First-principles data

4H-polytype SiC, (000-1) surface with bilayer steps, remaining dangling bonds terminated by H, reaction SiH2Cl* + H* → SiH2* + HCl(g) (elimination from an adsorbed fragment; the group's Cl leaves with the other site's H, and its Si atom bonds to that site) at an atom of a step's edge and a top atom bonded to it (Si-SiH2Cl and C-H), 2.62 nm² surface cell by RPBE//r²SCAN+rVV10 (remark: not checked against measurements) => activation barrier 2.77 eV, reverse barrier (from the adsorbed products) 0.19 eV, overall barrier (largest rise from any state to a later one, desorption included) 2.77 eV
aluminum nitride AlN, defect pair of a substitutional S impurity at the N site and a vacancy on the Al sublattice (S<sub>N</sub>–V<sub>Al</sub>), charge +1, spin 3/2, about Cs symmetry, nucleus: N with 3 Al at 1.88 to 1.90 Å, with the most spin, mean of 3 alike by HSE06 hybrid DFT (remark: the ground state is unsure) => principal ¹⁴N hyperfine value (smallest in size) -2.58 MHz, principal ¹⁴N hyperfine value (middle in size) -2.62 MHz, principal ¹⁴N hyperfine value (largest in size) 34.5 MHz, core-polarization part of the isotropic ¹⁴N hyperfine coupling -12.4 MHz
H<sub>2</sub>* + I* → HI* + H* on Al<sub>3</sub>Sc(111) (Al/Sc termination, precovered with 6.0 I per nm²), surface cell area 1.16 nm² by r²SCAN+rVV10//rev-vdW-DF2 (remark: the same calculation in rev-vdW-DF2 missed its lab check on clean surfaces' barriers; the barrier may be too high, as the path starts above the reactants' lowest state; it binds differently on the clean surface) => energy of the transition state less that on the clean surface, both relative to the gas 0.48 eV
P42/nmc tetragonal HfO<sub>2</sub> containing 3.12% scandium and 3.12% phosphorus on the metal sites, zero external stress, random alloy modelled by one Hf<sub>30</sub>ScPO<sub>64</sub> SQS by DFT (PBEsol) (remark: the same calculation in r2SCAN+rVV10 missed its lab check; the tetragonal cell is distorted, and is tetragonal only on average; the cell is held, and may deform if free; linear only in small fields) => mean static permittivity (at fixed strain) 45.0, lowest principal static permittivity (at fixed strain) 23.0, middle principal static permittivity (at fixed strain) 54.2, highest principal static permittivity (at fixed strain) 57.6